Relaxed structures from a DFT study of Cu on Ga's site at the As core of the perfect 60° dislocation in GaAs (F-43m)

They can include metastable forms and reference structures, such as a clean host or a free molecule. Learned potentials proposed many of the starting structures, and made any amorphous part.

The defect in the dipole's cell (As288CuGa287, charge -2), relaxed in r2SCAN:
576
Lattice="18.9511 -19.7375 -0.8986 22.6495 19.7375 0.508 0 0 16.0337" pbc="T T T"
As 24.826 -0.43 -0.228
As 23.019 -3.706 0.013
Ga 18.339 -2.88 -0.002
Ga 25.324 -2.868 0.015
Ga 23.189 -6.171 0.142
As 16.104 -3.755 0.085
As 20.649 -16.866 0.213
Ga 23.055 -16.055 0.151
As 23.221 -13.574 0.23
Ga 25.601 -12.774 0.195
As 25.614 -10.268 0.235
Ga 20.946 -9.46 0.219
As 20.884 -6.995 0.163
As 27.963 -6.915 0.207
Ga 16.277 -6.195 0.222
As 30.34 -3.43 0.189
Ga 16.131 -16.039 0.268
As 16.288 -13.585 0.326
Ga 18.599 -12.749 0.262
As 18.638 -10.291 0.265
Ga 27.956 -9.441 0.263
Ga 30.301 -5.99 0.27
Ga 14.08 -9.481 0.385
As 14.021 -7.06 0.388
Ga 11.645 -3.015 0.413
As 11.137 -0.647 0.381
As 11.794 -10.288 0.511
Ga 32.876 -2.737 0.494
Ga 9.479 -6.361 0.621
As 7.166 -7.046 0.726
As 9.471 -3.982 0.745
As 40.428 -0.44 0.665
As 33.503 -0.316 0.738
Ga 35.917 0.445 0.694
As 36.465 2.867 0.838
Ga 5.184 -2.826 0.875
Ga 1.206 0.443 1.042
Ga 32.142 3.973 1.008
Ga 34.454 7.044 0.961
As 5.736 -0.422 1.057
Ga 8.173 0.415 1.072
As 8.791 2.811 1.051
As 29.906 3.115 1.144
As 32.138 6.362 1.061
As 11.301 5.978 1.233
Ga 27.564 7.081 1.241
Ga 29.819 10.287 1.165
Ga 11.27 3.392 1.276
Ga 13.619 6.904 1.321
As 13.653 9.437 1.271
As 27.526 9.499 1.258
Ga 15.992 10.266 1.347
Ga 25.338 13.6 1.341
Ga 25.445 3.747 1.412
As 18.401 6.151 1.405
As 25.316 6.192 1.353
Ga 20.705 6.983 1.402
As 20.669 9.445 1.376
Ga 22.973 10.286 1.351
As 23.032 12.741 1.381
As 16.063 12.758 1.353
Ga 18.422 13.556 1.397
As 25.515 16.047 1.418
As 14.444 -0.546 1.54
As 16.247 2.832 1.458
As 23.212 2.863 1.503
Ga 18.545 3.684 1.489
As 18.622 16.02 1.459
Ga 20.998 16.865 1.466
As 21.366 -0.439 1.75
Ga 16.669 0.385 1.667
Ga 23.62 0.424 1.732
As 28.276 -0.353 1.773
As 19.525 -3.719 2.024
Ga 21.798 -2.88 1.987
As 26.607 -3.653 2.064
Ga 14.935 -2.924 2.07
Ga 28.951 -2.769 2.121
Ga 30.271 0.908 2.067
Ga 19.545 -16.03 2.217
Ga 22.068 -12.75 2.223
As 22.107 -10.276 2.227
Ga 24.437 -9.452 2.221
As 17.43 -7.017 2.226
As 24.394 -6.972 2.164
Ga 19.709 -6.174 2.158
Ga 26.721 -6.136 2.186
As 17.202 -16.886 2.262
As 19.726 -13.57 2.261
Ga 15.194 -12.732 2.344
As 29.12 -10.325 2.288
Ga 17.498 -9.464 2.274
As 31.477 -6.888 2.306
As 15.211 -10.298 2.374
Ga 12.878 -6.264 2.41
As 12.755 -3.854 2.396
Ga 10.647 -9.518 2.538
Ga 33.852 -6.124 2.452
As 34.015 -3.637 2.505
As 10.62 -7.122 2.596
Ga 36.452 -2.863 2.57
As 36.971 -0.433 2.688
Ga 39.357 0.419 2.677
Ga 6.08 -6.196 2.755
Ga 8.468 -3.081 2.796
Ga 32.573 0.733 2.786
As 6.164 -3.768 2.852
Ga 35.469 3.789 2.863
As 35.549 6.211 2.943
As 2.284 -0.413 3.04
As 33.175 3.089 2.981
As 9.071 -0.723 3.083
Ga 4.676 0.449 3.057
As 5.226 2.87 3.087
Ga 7.709 3.594 3.095
As 7.763 6.103 3.147
Ga 31.002 7.12 3.088
As 30.97 9.52 3.146
Ga 28.763 3.909 3.166
As 28.722 6.316 3.227
Ga 10.137 6.869 3.214
As 12.676 2.698 3.302
As 14.874 6.116 3.348
As 24.115 9.46 3.348
Ga 12.483 10.311 3.253
Ga 26.397 10.313 3.279
As 26.431 12.746 3.328
Ga 13.15 0.239 3.427
As 26.6 2.918 3.421
Ga 14.982 3.626 3.425
As 21.883 6.162 3.411
Ga 17.196 6.961 3.395
Ga 24.16 7.011 3.361
As 17.178 9.442 3.36
Ga 19.505 10.263 3.38
As 19.573 12.73 3.398
Ga 21.903 13.568 3.394
Ga 24.443 16.898 3.437
As 19.766 2.859 3.519
Ga 22.037 3.706 3.491
As 22.103 16.024 3.46
As 17.903 -0.448 3.719
Ga 20.158 0.412 3.712
Ga 27.044 0.502 3.724
As 24.825 -0.43 3.78
As 23.019 -3.706 4.022
Ga 18.34 -2.881 4.006
Ga 25.324 -2.868 4.024
As 16.106 -3.757 4.092
As 20.658 -16.861 4.214
Ga 23.053 -16.034 4.197
As 23.204 -13.563 4.24
Ga 25.576 -12.779 4.247
As 25.614 -10.279 4.238
Ga 20.944 -9.461 4.228
As 20.883 -6.996 4.171
As 27.961 -6.923 4.214
Ga 16.277 -6.196 4.229
Ga 23.188 -6.171 4.151
As 30.338 -3.434 4.197
Ga 16.13 -16.039 4.278
As 16.288 -13.584 4.335
Ga 18.598 -12.747 4.271
As 18.636 -10.289 4.274
Ga 27.959 -9.45 4.274
Ga 30.3 -5.996 4.279
Ga 14.08 -9.482 4.393
As 14.021 -7.061 4.396
Ga 11.652 -3.022 4.424
As 11.15 -0.652 4.399
As 11.794 -10.289 4.519
Ga 32.876 -2.739 4.503
Ga 9.482 -6.368 4.63
As 7.167 -7.046 4.733
As 40.434 -0.438 4.671
As 33.502 -0.317 4.747
Ga 35.916 0.445 4.703
As 9.476 -3.989 4.753
As 36.464 2.867 4.848
Ga 5.181 -2.846 4.883
Ga 1.214 0.443 5.05
Ga 32.141 3.973 5.016
Ga 34.453 7.044 4.969
As 5.718 -0.434 5.075
Ga 8.155 0.331 5.067
As 8.832 2.745 5.148
As 32.137 6.362 5.069
As 29.904 3.114 5.152
Ga 27.564 7.08 5.249
Ga 29.819 10.286 5.173
Ga 11.361 3.432 5.268
As 11.316 5.992 5.252
Ga 13.645 6.91 5.331
As 13.656 9.439 5.281
As 27.526 9.499 5.266
Ga 25.337 13.596 5.349
Ga 25.446 3.747 5.42
As 18.405 6.152 5.414
As 25.316 6.192 5.361
Ga 20.708 6.983 5.411
As 20.67 9.445 5.384
Ga 15.997 10.267 5.355
Ga 22.974 10.285 5.36
As 23.032 12.741 5.389
As 16.064 12.758 5.362
Ga 18.424 13.556 5.405
As 25.51 16.045 5.428
As 16.26 2.831 5.471
As 23.213 2.863 5.511
Ga 18.555 3.685 5.5
As 18.624 16.021 5.467
Ga 21.002 16.865 5.474
As 14.456 -0.55 5.553
Ga 16.68 0.384 5.678
Ga 23.621 0.424 5.74
As 21.367 -0.438 5.758
As 28.275 -0.355 5.781
As 19.526 -3.719 6.032
Ga 21.798 -2.879 5.995
As 26.607 -3.656 6.072
Ga 14.94 -2.93 6.081
Ga 28.95 -2.771 6.13
Ga 30.27 0.907 6.075
Ga 19.555 -16.028 6.23
Ga 22.062 -12.745 6.249
As 22.105 -10.274 6.237
Ga 24.438 -9.461 6.234
As 17.43 -7.017 6.234
As 24.395 -6.979 6.17
Ga 19.709 -6.175 6.167
Ga 26.721 -6.14 6.195
As 17.21 -16.885 6.267
As 19.724 -13.568 6.27
As 29.121 -10.326 6.302
Ga 17.497 -9.464 6.283
As 31.477 -6.89 6.315
Ga 15.194 -12.732 6.353
As 15.21 -10.297 6.382
Ga 12.88 -6.267 6.42
As 12.759 -3.857 6.407
Ga 10.648 -9.521 6.547
Ga 33.853 -6.124 6.461
As 34.015 -3.637 6.514
As 10.622 -7.126 6.605
Ga 36.454 -2.863 6.578
As 36.974 -0.433 6.695
Ga 39.362 0.42 6.685
Ga 6.081 -6.2 6.763
Ga 8.47 -3.093 6.801
Ga 32.572 0.733 6.794
As 6.164 -3.772 6.864
Ga 35.466 3.79 6.871
As 33.173 3.089 6.989
As 35.548 6.212 6.952
As 9.057 -0.729 7.101
As 2.28 -0.413 7.053
Ga 4.668 0.44 7.083
As 5.216 2.866 7.114
Ga 7.674 3.61 7.146
Ga 31.001 7.12 7.097
Ga 28.762 3.909 7.174
As 7.766 6.107 7.172
As 28.722 6.316 7.236
Ga 10.146 6.873 7.241
As 30.971 9.52 7.154
As 12.676 2.699 7.316
Ga 12.486 10.31 7.266
Ga 26.397 10.312 7.287
As 26.431 12.745 7.337
Ga 13.152 0.231 7.431
As 26.599 2.918 7.43
Ga 14.99 3.629 7.431
As 14.878 6.118 7.362
As 21.884 6.163 7.42
Ga 17.202 6.962 7.405
Ga 24.161 7.011 7.37
As 17.179 9.442 7.369
As 24.116 9.46 7.356
Ga 19.506 10.264 7.389
As 19.573 12.73 7.407
Ga 21.903 13.567 7.403
Ga 24.442 16.895 7.449
As 19.771 2.859 7.529
Ga 22.041 3.706 7.501
As 22.102 16.024 7.469
As 17.907 -0.449 7.729
Ga 20.162 0.412 7.722
Ga 27.045 0.502 7.732
As 24.826 -0.43 7.788
As 23.019 -3.706 8.028
Ga 18.343 -2.882 8.015
Ga 25.324 -2.868 8.032
As 16.108 -3.759 8.103
As 20.658 -16.861 8.229
Ga 23.053 -16.035 8.24
Ga 20.944 -9.46 8.242
As 20.883 -6.996 8.18
As 27.961 -6.923 8.223
Ga 16.278 -6.197 8.239
Ga 23.189 -6.171 8.158
As 30.338 -3.434 8.205
Ga 16.13 -16.039 8.283
As 16.288 -13.584 8.343
As 23.205 -13.563 8.257
Ga 25.577 -12.781 8.286
Ga 18.598 -12.747 8.285
As 18.636 -10.289 8.283
As 25.614 -10.28 8.251
Ga 27.959 -9.45 8.292
Ga 30.3 -5.996 8.289
Ga 14.081 -9.482 8.403
As 14.022 -7.062 8.406
Ga 11.651 -3.021 8.433
As 11.147 -0.649 8.403
As 11.794 -10.288 8.529
Ga 32.876 -2.739 8.511
Ga 9.483 -6.369 8.637
As 7.167 -7.047 8.743
As 40.434 -0.437 8.681
Ga 35.916 0.445 8.71
As 9.477 -3.991 8.761
As 33.503 -0.317 8.754
Ga 5.181 -2.846 8.896
As 36.464 2.868 8.853
Ga 32.141 3.974 9.025
Ga 34.453 7.044 8.978
As 5.717 -0.435 9.094
Ga 8.154 0.331 9.089
Ga 1.214 0.443 9.069
As 32.137 6.362 9.077
As 8.832 2.743 9.155
As 29.905 3.115 9.161
Ga 29.819 10.286 9.181
Ga 11.361 3.433 9.285
As 11.315 5.993 9.272
Ga 13.645 6.911 9.345
Ga 27.564 7.08 9.258
As 13.656 9.44 9.293
As 27.526 9.499 9.275
Ga 25.446 3.747 9.429
As 18.405 6.152 9.425
As 25.316 6.192 9.37
Ga 20.708 6.983 9.42
As 20.67 9.445 9.393
Ga 15.997 10.267 9.365
Ga 22.974 10.285 9.368
As 23.031 12.741 9.398
As 16.064 12.758 9.371
Ga 18.424 13.556 9.414
Ga 25.337 13.596 9.358
As 25.51 16.045 9.438
As 16.26 2.833 9.479
As 23.213 2.863 9.521
Ga 18.555 3.685 9.507
As 18.624 16.021 9.476
Ga 21.002 16.865 9.484
As 14.455 -0.549 9.56
Ga 16.679 0.385 9.684
Ga 23.622 0.423 9.75
As 21.368 -0.439 9.768
As 28.276 -0.353 9.789
As 19.526 -3.719 10.042
Ga 21.8 -2.88 10.004
As 26.607 -3.653 10.079
Ga 14.939 -2.93 10.089
Ga 28.951 -2.768 10.138
Ga 30.271 0.908 10.084
Ga 19.546 -16.029 10.242
As 22.107 -10.276 10.247
Ga 24.438 -9.452 10.248
As 17.431 -7.017 10.244
As 24.394 -6.972 10.176
Ga 19.71 -6.175 10.176
Ga 26.721 -6.136 10.203
As 17.203 -16.886 10.273
As 19.727 -13.569 10.28
Ga 22.069 -12.749 10.276
As 29.119 -10.325 10.315
Ga 17.498 -9.464 10.294
As 31.477 -6.888 10.324
Ga 15.194 -12.733 10.362
As 15.211 -10.298 10.391
Ga 12.879 -6.266 10.428
As 12.758 -3.856 10.416
Ga 33.852 -6.124 10.471
As 34.015 -3.637 10.522
Ga 10.647 -9.518 10.557
As 10.62 -7.121 10.617
Ga 36.452 -2.863 10.586
As 36.971 -0.433 10.703
Ga 39.358 0.42 10.694
Ga 6.079 -6.199 10.772
Ga 8.467 -3.095 10.808
Ga 32.573 0.733 10.802
As 6.162 -3.772 10.876
Ga 35.469 3.789 10.879
As 33.175 3.089 10.997
As 35.549 6.211 10.96
As 9.041 -0.736 11.117
As 2.284 -0.413 11.066
Ga 4.675 0.449 11.11
As 5.226 2.869 11.142
Ga 31.002 7.121 11.106
Ga 7.71 3.59 11.199
Ga 28.763 3.909 11.184
As 7.763 6.1 11.198
As 28.722 6.316 11.245
As 30.97 9.521 11.163
As 12.674 2.703 11.33
Ga 10.136 6.87 11.267
Ga 12.482 10.311 11.278
Ga 26.396 10.312 11.296
As 26.43 12.745 11.346
Ga 13.148 0.241 11.434
As 26.6 2.919 11.439
Ga 14.982 3.628 11.437
As 14.873 6.118 11.375
As 21.883 6.162 11.429
Ga 17.196 6.962 11.415
Ga 24.16 7.011 11.378
As 17.178 9.442 11.379
As 24.115 9.459 11.365
Ga 19.505 10.264 11.397
As 19.573 12.73 11.415
Ga 21.903 13.568 11.412
As 19.766 2.859 11.539
Ga 22.038 3.705 11.51
As 22.103 16.024 11.478
Ga 24.442 16.898 11.461
As 17.903 -0.447 11.739
Ga 20.159 0.412 11.73
Ga 27.045 0.502 11.742
As 24.826 -0.43 11.797
As 23.02 -3.706 12.038
Ga 18.341 -2.88 12.024
Ga 25.325 -2.868 12.04
As 16.106 -3.756 12.113
As 20.65 -16.865 12.231
As 20.884 -6.996 12.188
As 27.963 -6.915 12.23
Ga 16.277 -6.195 12.248
Ga 23.19 -6.171 12.167
As 30.339 -3.43 12.213
Ga 23.055 -16.055 12.285
Ga 16.131 -16.039 12.293
As 23.222 -13.574 12.267
Ga 25.603 -12.777 12.339
Ga 18.599 -12.749 12.293
As 18.638 -10.29 12.292
As 25.615 -10.271 12.253
Ga 20.946 -9.46 12.25
Ga 27.956 -9.44 12.302
Ga 30.301 -5.99 12.297
As 16.288 -13.585 12.352
Ga 14.081 -9.482 12.411
As 14.021 -7.061 12.414
Ga 11.647 -3.018 12.439
As 11.142 -0.648 12.398
As 11.794 -10.288 12.537
Ga 32.876 -2.737 12.519
Ga 9.48 -6.362 12.649
As 40.428 -0.439 12.688
Ga 35.917 0.446 12.719
As 7.166 -7.045 12.752
As 9.472 -3.983 12.776
As 33.503 -0.315 12.762
Ga 5.182 -2.827 12.906
As 36.465 2.867 12.863
Ga 32.142 3.974 13.033
Ga 34.454 7.045 12.986
As 5.73 -0.426 13.114
Ga 1.206 0.444 13.077
Ga 8.172 0.401 13.087
As 32.138 6.362 13.086
As 29.906 3.115 13.17
Ga 29.819 10.287 13.19
As 8.774 2.79 13.254
Ga 11.266 3.395 13.267
As 11.299 5.978 13.288
Ga 27.564 7.081 13.266
As 13.653 9.437 13.302
As 27.526 9.499 13.284
Ga 25.446 3.747 13.438
As 18.402 6.152 13.433
As 25.316 6.192 13.378
Ga 13.619 6.904 13.353
Ga 20.706 6.983 13.428
As 20.669 9.445 13.402
Ga 15.992 10.265 13.373
Ga 22.973 10.285 13.377
As 23.032 12.741 13.407
As 16.063 12.758 13.379
Ga 18.422 13.556 13.422
Ga 25.337 13.599 13.367
As 25.513 16.046 13.448
As 16.247 2.834 13.491
As 23.212 2.863 13.529
Ga 18.546 3.684 13.517
As 18.622 16.02 13.484
Ga 20.999 16.865 13.492
As 14.444 -0.544 13.571
Ga 16.67 0.386 13.692
As 21.366 -0.439 13.776
As 28.276 -0.352 13.798
Ga 23.62 0.424 13.758
Ga 21.799 -2.88 14.012
As 19.525 -3.718 14.05
As 26.608 -3.652 14.089
Ga 14.934 -2.924 14.097
Ga 28.952 -2.768 14.147
Ga 30.271 0.908 14.093
Ga 19.55 -16.034 14.247
As 24.395 -6.973 14.187
Ga 19.709 -6.174 14.184
Ga 26.722 -6.135 14.211
As 17.204 -16.886 14.284
As 19.728 -13.572 14.287
Ga 22.072 -12.751 14.266
As 22.11 -10.276 14.254
As 29.123 -10.32 14.317
Ga 17.498 -9.464 14.301
Ga 24.442 -9.453 14.25
As 17.431 -7.017 14.252
As 31.479 -6.882 14.332
Ga 15.194 -12.733 14.37
As 15.211 -10.298 14.399
Ga 12.879 -6.263 14.436
As 12.754 -3.853 14.423
Ga 33.852 -6.12 14.478
As 34.016 -3.634 14.53
Ga 10.647 -9.518 14.565
As 10.62 -7.122 14.624
Ga 36.453 -2.861 14.595
As 36.971 -0.432 14.712
Ga 39.358 0.42 14.703
Ga 6.08 -6.194 14.781
Ga 8.463 -3.069 14.822
Ga 32.574 0.733 14.811
As 6.163 -3.768 14.881
Ga 35.469 3.789 14.888
As 33.176 3.089 15.006
As 35.549 6.211 14.969
As 9.042 -0.708 15.122
As 2.278 -0.421 15.07
Ga 4.649 0.501 15.101
As 5.291 2.862 15.131
Ga 31.002 7.12 15.114
Cu 7.611 3.617 15.163
Ga 28.763 3.909 15.191
As 7.761 6.007 15.191
As 30.971 9.52 15.172
As 12.637 2.71 15.331
As 28.722 6.316 15.253
Ga 10.069 6.869 15.256
Ga 12.478 10.318 15.282
Ga 26.396 10.313 15.304
Ga 13.131 0.256 15.442
As 26.6 2.919 15.447
Ga 14.953 3.623 15.446
As 14.867 6.115 15.378
As 21.882 6.162 15.437
Ga 17.19 6.959 15.422
Ga 24.16 7.011 15.386
As 17.175 9.44 15.386
As 24.115 9.46 15.373
Ga 19.502 10.262 15.405
As 19.571 12.728 15.424
As 26.431 12.746 15.354
Ga 21.901 13.566 15.42
As 19.765 2.859 15.546
Ga 22.036 3.706 15.517
As 22.099 16.021 15.486
Ga 24.436 16.898 15.466
As 17.9 -0.447 15.745
Ga 20.157 0.412 15.738
Ga 27.045 0.502 15.75
